{"compound": "reaction MoO2Cl2(g) + 5/3 BH3(g) → Mo(s) + 2/3 BCl3(g) + BH2OH(g) + H2O(g)", "method": "optB88-vdW//rev-vdW-DF2", "remark": "this method missed its lab check, putting depositions too far uphill", "reaction energy without zero-point or thermal corrections [eV]": -2.22, "ΔG_rxn (200 °C, each gas at 1 bar) [eV]": -1.90, "ΔG_rxn (300 °C, each gas at 1 bar) [eV]": -1.89, "ΔG_rxn (400 °C, each gas at 1 bar) [eV]": -1.87}
{"compound": "reaction 5 Mo((CH3)3CN)2(N(CH3)2)2(g) + 3 SiH4(g) → Mo5Si3(s) + 10 CH3C(CH2)CH3(g) + 20 HCN(g) + 31 H2(g)", "method": "rev-vdW-DF2", "remark": "this method missed its lab check, putting depositions too far uphill", "reaction energy without zero-point or thermal corrections [eV]": 40.90, "ΔG_rxn (200 °C, each gas at 1 bar) [eV]": -2.25, "ΔG_rxn (300 °C, each gas at 1 bar) [eV]": -9.67, "ΔG_rxn (400 °C, each gas at 1 bar) [eV]": -17.16}
{"compound": "the reaction Ta(CH3)3Cl2(g) + 35/4 SiH2Cl2(g) → TaSi2(s) + 15/4 SiCl4(g) + 3 SiH3CH3(g) + 2 H2(g) + 9/2 HCl(g)", "method": "RPBE//rev-vdW-DF2", "remark": "this method missed its lab check, putting depositions too far uphill", "reaction energy without zero-point or thermal corrections [eV]": 0.71, "ΔG_rxn (200 °C, each gas at 1 bar) [eV]": -0.63, "ΔG_rxn (300 °C, each gas at 1 bar) [eV]": -0.89, "ΔG_rxn (400 °C, each gas at 1 bar) [eV]": -1.14}
{"compound": "reaction Mo((CH3)3CN)2(N(CH3)2)2(g) + 2 SiH4(g) → MoSi2(s) + 2 CH3C(CH2)CH3(g) + 4 HCN(g) + 9 H2(g)", "method": "rev-vdW-DF2", "remark": "this method missed its lab check, putting depositions too far uphill", "reaction energy without zero-point or thermal corrections [eV]": 7.10, "ΔG_rxn (200 °C, each gas at 1 bar) [eV]": -2.21, "ΔG_rxn (300 °C, each gas at 1 bar) [eV]": -3.82, "ΔG_rxn (400 °C, each gas at 1 bar) [eV]": -5.45}
{"compound": "reaction 5/2 Zr(CH3)2Cp2(g) + Si2Cl6(g) + 10 H2(g) → ZrSi2(s) + 3/2 ZrCl4(g) + 15 C2H4(g)", "method": "r²SCAN+rVV10//rev-vdW-DF2", "remark": "this method missed its lab check, putting depositions too far uphill", "reaction energy without zero-point or thermal corrections [eV]": 2.67, "ΔG_rxn (200 °C, each gas at 1 bar) [eV]": -0.06, "ΔG_rxn (300 °C, each gas at 1 bar) [eV]": -0.88, "ΔG_rxn (400 °C, each gas at 1 bar) [eV]": -1.64}
{"compound": "reaction 1/3 Pt(s) + CH3CH2I(g) → 1/3 PtI3(s) + 3/4 C(s) + 5/4 CH4(g)", "method": "r²SCAN+rVV10//rev-vdW-DF2", "remark": "not checked against measurements", "reaction energy without zero-point or thermal corrections [eV]": -1.12, "ΔG_rxn (200 °C, each gas at 1 bar) [eV]": -1.13, "ΔG_rxn (300 °C, each gas at 1 bar) [eV]": -1.12, "ΔG_rxn (400 °C, each gas at 1 bar) [eV]": -1.12}
{"compound": "the reaction Co(iPr-amd)2(g) + 12 Zn(C2H5)2(g) → Co(s) + 12 Zn(g) + 30 C2H4(g) + 4 HCN(g) + 15 H2(g)", "system": "iPr-amd: N,N'-diisopropylacetamidinate", "method": "RPBE//rev-vdW-DF2", "remark": "this method missed its lab check, putting depositions too far uphill", "reaction energy without zero-point or thermal corrections [eV]": 30.62, "ΔG_rxn (200 °C, each gas at 1 bar) [eV]": -4.56, "ΔG_rxn (300 °C, each gas at 1 bar) [eV]": -10.87, "ΔG_rxn (400 °C, each gas at 1 bar) [eV]": -17.16}
{"compound": "reaction Rh(acac)(CO)2(g) → Rh(s) + CH2C(OH)CHCO(g) + 1/2 C2H2(g) + 2 CO(g) + H2(g)", "system": "acac: acetylacetonate", "method": "r²SCAN+rVV10//rev-vdW-DF2", "remark": "this method missed its lab check, putting depositions too far uphill", "reaction energy without zero-point or thermal corrections [eV]": 5.44, "ΔG_rxn (200 °C, each gas at 1 bar) [eV]": 2.56, "ΔG_rxn (300 °C, each gas at 1 bar) [eV]": 2.04, "ΔG_rxn (400 °C, each gas at 1 bar) [eV]": 1.53}
{"compound": "reaction NiCp2(g) + SiH2I2(g) → NiSi(s) + 2 CpH(g) + I2(g)", "method": "optB88-vdW//rev-vdW-DF2", "remark": "this method missed its lab check, putting depositions too far uphill", "reaction energy without zero-point or thermal corrections [eV]": -0.63, "ΔG_rxn (200 °C, each gas at 1 bar) [eV]": -1.11, "ΔG_rxn (300 °C, each gas at 1 bar) [eV]": -1.22, "ΔG_rxn (400 °C, each gas at 1 bar) [eV]": -1.33}
{"compound": "the reaction Cu(s) + HI(g) → CuI(s) + 1/2 H2(g)", "method": "rev-vdW-DF2", "remark": "not checked against measurements", "reaction energy without zero-point or thermal corrections [eV]": -0.65, "ΔG_rxn (200 °C, each gas at 1 bar) [eV]": -0.26, "ΔG_rxn (300 °C, each gas at 1 bar) [eV]": -0.19, "ΔG_rxn (400 °C, each gas at 1 bar) [eV]": -0.12}
{"compound": "reaction Sc(Me-amd)3(g) + 13/2 Si2Cl6(g) → ScSi(s) + 12 SiCl2(g) + 3 C2H2(g) + 6 HCN(g) + 15 HCl(g)", "system": "Me-amd: N,N'-dimethylacetamidinate", "method": "optB88-vdW//rev-vdW-DF2", "remark": "this method missed its lab check, putting depositions too far uphill", "reaction energy without zero-point or thermal corrections [eV]": 49.49, "ΔG_rxn (200 °C, each gas at 1 bar) [eV]": 25.29, "ΔG_rxn (300 °C, each gas at 1 bar) [eV]": 20.90, "ΔG_rxn (400 °C, each gas at 1 bar) [eV]": 16.53}
{"compound": "reaction W(s) + Si2H6(g) → WSi2(s) + 3 H2(g)", "method": "optB88-vdW//rev-vdW-DF2", "remark": "not checked against measurements", "reaction energy without zero-point or thermal corrections [eV]": -1.06, "ΔG_rxn (200 °C, each gas at 1 bar) [eV]": -2.01, "ΔG_rxn (300 °C, each gas at 1 bar) [eV]": -2.19, "ΔG_rxn (400 °C, each gas at 1 bar) [eV]": -2.37}